First-principles data

- amorphous MoO3 with 4.1 OH per nm² (a model of molybdenum's native oxide) versus amorphous HfO2 with 6.7 OH per nm², initial uptake of MoO2Cl2 after the inhibitor butanethiol (100 Pa; a layer with a one-molecule gap in each cell wherever it stays), precursor at 10 Pa: transition-state theory on optB88-vdW//r²SCAN+rVV10 (no better than guessing on published processes) (remark: r2SCAN+rVV10 missed its lab check on sticking probabilities; first steps on ideal surfaces, not a film's selectivity; one patch of a glass that a learned potential made; this approach missed its lab check on selectivity; uptake on oxidised Mo is rough) log₁₀(r(oxidised Mo)/r(HfO2)), T = 250 °C -2.5